Calculated properties

Q: What does SevenNet-0 (machine-learned potential) give for Ru2CoHf3B3 [Amm2]?
A: The compression modulus is 219 GPa.

Task: estimate the SevenNet-l3i5 (machine-learned potential) result for AlNiRuTi [P4mm].
Answer: atomic volume 14 Å^3/atom

Q: What does PBE give for a (110)-oriented surface of GaInSe2 [P4/mmm] (8.6 Å thin film)?
A: The surface energy is 0.2 J m-2.

Q: What does PBE+D3(BJ) give for a (11-20)-oriented surface of AlGaO3 [R3c] (7.3 Å thin film) (remark: doubtful: it includes the strain energy of another functional's geometry)?
A: The surface energy is 2.1 J m-2.